crystal & symmetry & functional & net spin moment [μ_B/atom] \\
\hline
GaTa$_{4}$B & P4/mcc & r2SCAN meta-GGA & 0.00 \\